{"compound": "Pt4ZrHfLi2La2", "space_group": "C222", "method": "AM05", "volume per atom [Å3/atom]": 20.3}
{"compound": "Pt7Co", "space_group": "Fm-3m", "system": "biaxial ε∥ = +1%, (001) plane", "method": "DFT (LDA)", "half-trace of the in-plane stress tensor (compression negative) [GPa]": 3.181}